crystal; symmetry; case; method; remark; result; experimental value
ZnMgNBr; No. 160; -; RPBE+D3; doubtful; harmonic average of the effective mass of holes over crystal directions 0.625 m0; -
Ag2KPS4; No. 121; external pressure of 6 GPa; DFT-PBEsol; -; harmonic average of the effective mass of holes over crystal directions 0.371 m0; -
3C-silicon carbide; -; -; vdW-DF-cx; -; harmonic average of the effective mass of holes over crystal directions 0.504 m0; hole mass 0.45 m_e (3C)
WHfO5; No. 107; -; LAK; doubtful; harmonic average of the effective mass of holes over crystal directions 1.595 m0; -
Li2ZrMoO6; R3; at 7.5 GPa; DFT-PBE; doubtful; harmonic average of the effective mass of holes over crystal directions 2.050 m0; -
ordered In0.5Ga0.5Se; No. 164; -; PBE+D3(BJ); -; "harmonic average of the effective mass of holes over crystal directions 0.139 m0; G_VRH 16.02 GPa; Hill-averaged Young's modulus 40.39 GPa; second-order elastic constant C11 73.91 GPa; second-order elastic constant C12 22.35 GPa"; -
ZnK6Se4; No. 186; external pressure of 1 GPa; DFT-PBE; -; harmonic average of the effective mass of holes over crystal directions 1.043 m0; -
Rb2KAsF6; Fm-3m; -; optB88-vdW; -; harmonic average of the effective mass of holes over crystal directions 2.013 m0; -
zinc metastannate; No. 161; -; rev-vdW-DF2; doubtful; harmonic average of the effective mass of holes over crystal directions 2.887 m0; -
Hf2ZrTiO8; Cm; at 4 GPa; DFT-r2SCAN; -; harmonic average of the effective mass of holes over crystal directions 2.707 m0; -
TiZrMgO5; No. 38; applied [100]–[010] shear of +4.5%; DFT-PBEsol; -; "harmonic average of the effective mass of holes over crystal directions 3.253 m0; strain-induced change in total energy 5.996 meV atom⁻¹; σ_shear 3.456 GPa"; -
ordered Ge0.5Si0.5O2; No. 65; +1% uniaxial strain parallel to [100]; DFT-PBEsol; -; "harmonic average of the effective mass of holes over crystal directions 1.284 m0; strain-induced change in total energy 1.193 meV atom⁻¹; σ (uniaxial, tension positive) 4.699 GPa"; -